First-principles data

With optPBE-vdW, we obtain for PdV7Ge4 (space group P-3m1) an average DOS within approximately ±0.4 eV of the Fermi level of 0.977 states/eV per atom.
Calculations on VCrFe (space group P4/nmm) with PBEsol+DMFT yield a maximum PM-phase persistent d-shell moment of 0.888 Bohr magnetons, a largest instantaneous d-electron local moment of 1.928 Bohr magnetons and a quasiparticle mass enhancement of 2.149.
With PBEsol, we obtain for half-Heusler ErNiBi (space group F-43m) a bulk modulus of 81 GPa.
Calculations on MgLi2SnS4 (space group P-42m) with SOGGA (remark: without LO-TO splitting) yield a highest Γ-point phonon frequency of 401 cm⁻¹.
With SevenNet-l3i5 (machine-learned potential), we obtain for Sr2Ni4CuSb3 (space group P-4m2) a cell volume per atom of 19.8 Å³ per atom.
With EAM (force field), we obtain for Al2Co5Ni (space group I4/mmm) a lowest optical-branch frequency at the BZ center (negative for an imaginary mode) of 96.70 cm⁻¹.
Calculations on Hf3S5Se (space group R3) with rMS-RPBEl yield an electron effective mass m* of 0.58 m_e.
With PBEsol, we obtain for LaPtAlGe (space group Cmcm) a formation enthalpy of -1.03 eV/atom.
With PET-MAD-S 1.6 (machine-learned potential), we obtain for CaLiGa3 (space group I-4m2) an arithmetic mean of the Voigt and Reuss shear moduli of 35.20 GPa, a Young's modulus (Voigt–Reuss–Hill average) of 85.44 GPa, a C11 of 88.95 GPa, a C12 of 29.88 GPa, a C13 of 28.73 GPa and a C33 of 94.93 GPa.
Calculations on Pt2Ni (space group Immm) (spins ferromagnetic) with r²SCAN yield a lattice parameter along the a axis of 2.732 angstrom, a b lattice parameter of 3.718 angstrom, a c-axis lattice parameter of 8.270 angstrom, a density ρ of 17.75 g/cm3 and a mean distance to the closest neighbouring atom of 2.654 angstrom.
With rigid-ion Morse (force field), we obtain for TiGeO4 (space group I41/amd) (on the lattice of ZrGeO4) a bulk modulus of 146 GPa.
With HSEsol, we obtain for C28H12F4N4O2S2 (space group P-1) (at 2 GPa) (remark: doubtful) an orientationally averaged effective hole mass (harmonic average) of 1.357 m_e.
With PBEsol, we obtain for MoPd3Te2Se6 (space group P1) a formation enthalpy of -0.30 eV/atom.
With v2-sregTM, we obtain for Ir3Ag2Cu2 (space group I4mm) a calculated energy gap of 0.00 eV.
Calculations on Ag4In3 (space group I4mm) with MACE-MPA-0 (machine-learned potential) (remark: doubtful: it relaxed to a cell whose proportions differ from the given one's by over 8%) yield a formation enthalpy of 0.01 eV/atom.
Calculations on Na2MoOCl5 (space group I4mm) with HLE17 yield a largest atomic spin magnetic moment of 1.004 Bohr magnetons.
With r2SCAN+D3(BJ), we obtain for C6H10Cl4N4Pt (space group P-1) (at 0.5 GPa) a calculated energy gap of 2.57 eV.
Calculations on InAlSb2 (space group P3m1) with DSH yield a calculated direct band gap of 0.993 eV.
With HSE06, we obtain for CaCdC2O6 (space group R-3) (on the lattice of CaMgC2O6) a calculated direct band gap of 7.063 eV and an orientationally averaged effective hole mass (harmonic average) of 1.703 m_e.
Calculations on ZrMnPt2 (space group Pmmm) with r²SCAN (remark: not the ground state) yield an average DOS within approximately ±0.4 eV of the Fermi level of 0.725 states/eV per atom and a largest atomic spin magnetic moment of 3.489 Bohr magnetons.
With LDA, we obtain for AgCu4NiAl2 (space group Pm) (remark: doubtful: it includes the strain energy of another functional's geometry) a formation enthalpy of -0.19 eV/atom.
Calculations on LiZn2GaS4 (space group I-42m) with WC yield a calculated direct band gap of 2.360 eV.
Calculations on Ca3ZnO (space group Pm-3m) (-2% biaxial strain in the (110) plane) with r²SCAN yield a calculated energy gap of 0.00 eV.
With r²SCAN, we obtain for NbAs2 (space group C2/m) (started as C2) a shortest distance between niobium and a neighbouring atom of 2.668 angstrom.
Calculations on LaCu2BiO2Te2 (space group Cm) with PBEsol (remark: doubtful: it relaxed to a cell whose proportions differ from the given one's by over 8%) yield a cell volume per atom of 19.3 Å³ per atom.
Calculations on Pt4Fe4Ga (space group I4/mmm) with AM05 yield a net magnetization of 1.34 μB per atom.
Calculations on RhPd4Zn5 (space group P4/mmm) (+2% uniaxial strain along [001]) with r²SCAN yield a lattice parameter along the a axis of 3.031 angstrom, a c-axis lattice parameter of 15.14 angstrom, a density ρ of 10.21 g/cm3, a mean distance to the closest neighbouring atom of 2.610 angstrom, a shortest Rh–X distance (X in the first shell) of 2.585 angstrom and a maximum first-shell Rh–neighbour separation r_max of 2.585 angstrom.
Calculations on BaSrSbI (space group R3m) with HSE06 yield a calculated direct band gap of 1.906 eV, an arithmetic mean of the Voigt and Reuss shear moduli of 12.20 GPa, a Young's modulus (Voigt–Reuss–Hill average) of 30.81 GPa, a C11 of 42.50 GPa, a C12 of 14.35 GPa and a C13 of 13.64 GPa.
With TASK, we obtain for NaPbCoH6 (space group F-43m) an electron effective mass m* of 0.68 m_e.
Calculations on YLuTi2O6 (space group P-3m1) (on the lattice of YLuAl2O6) with LDA yield a net magnetization of 0.00 μB per atom.
With HSE06, we obtain for RuPd3Ni2Si3 (space group Amm2) a lowest optical-branch frequency at the BZ center (negative for an imaginary mode) of 91.29 cm⁻¹.
With PBEsol, we obtain for Tl4CsH5 (space group R-3m) a cell volume per atom of 18.6 Å³ per atom.